LaBi2Sb2 in Cmcm, 121Sb Mössbauer parameters by r2SCAN+rVV10 => ⟨δ⟩ relative to InSb -0.72 mm/s
Ba2Pd4ZnSb3 in P-4m2, 121Sb Mössbauer parameters by DFT-r2SCAN => ⟨δ⟩ relative to InSb 1.03 mm/s
Fe3Sb4O6F6 in R3m, 121Sb Mössbauer parameters by DFT-r2SCAN => ⟨δ⟩ relative to InSb -4.30 mm/s
Sn4Sb3 in R-3m, 121Sb Mössbauer spectrum by r2SCAN+rVV10 => ⟨δ⟩ relative to InSb -0.90 mm/s
CsSb2O4(PO4) in C2/m, 121Sb Mössbauer parameters by DFT-r2SCAN => ⟨δ⟩ relative to InSb 8.53 mm/s
AuSb2As in Cm, 121Sb Mössbauer spectrum by DFT-r2SCAN => ⟨δ⟩ relative to InSb -2.54 mm/s
SrSb2 in P2_1/m, 121Sb Mössbauer parameters by r2SCAN+rVV10 => ⟨δ⟩ relative to InSb -1.07 mm/s
NbSb2 in C2/m, 121Sb Mössbauer parameters by DFT-r2SCAN => ⟨δ⟩ relative to InSb 0.13 mm/s
Sc5BiSb4 in Immm, 121Sb Mössbauer parameters by r2SCAN+rVV10 => ⟨δ⟩ relative to InSb 1.32 mm/s
Sr3Hg2Sb4 in C2/m, 121Sb Mössbauer parameters by r2SCAN+rVV10 => ⟨δ⟩ relative to InSb 0.02 mm/s
GdNiSb2 in P4/nmm, 121Sb Mössbauer parameters by DFT-r2SCAN => ⟨δ⟩ relative to InSb 0.21 mm/s
Sr2MgPt3Sb4 in P-4m2, 121Sb Mössbauer parameters by DFT-r2SCAN => ⟨δ⟩ relative to InSb 0.55 mm/s
ScZrV2Sb2 in I4mm, 121Sb Mössbauer spectrum by DFT-r2SCAN => ⟨δ⟩ relative to InSb 2.41 mm/s
TaNbRu2Sb2 in Pm, 121Sb Mössbauer parameters by DFT-r2SCAN => ⟨δ⟩ relative to InSb 2.95 mm/s
Y6Sb3PSe2 in C2/m, 121Sb Mössbauer parameters by r2SCAN+rVV10 => ⟨δ⟩ relative to InSb 1.61 mm/s
In2AlSb3 in I-4m2, 121Sb Mössbauer parameters by r2SCAN+rVV10 => ⟨δ⟩ relative to InSb 0.81 mm/s